DFT results

We ran r2SCAN+rVV10 on wurtzite AlN with Si on 6.25% of the cation sites and compensating vacancies on 2.08% of the cation sites ((0001) film at +1% biaxial strain, one quasi-random Al44Si3N48 cell, lowest unconstrained path found for polarization reversal in 48 formula units) and found that its volume per cation site (at the transition state) is 21.11 Å³, its c/a ratio (at the transition state) is 1.597 and its calculated band gap (at the transition state) is 3.30 eV.
We ran r²SCAN on a N–O defect pair (N_P–O_P) in 3C-gallium phosphide (charge -1, C1 symmetry, local vibrational mode: the 2nd highest of 5) (remark: the cell may be too small) and found that its isotope shift of the harmonic wavenumber (¹⁸O in place of ¹⁶O at the defect's O) is -26.2 cm-1.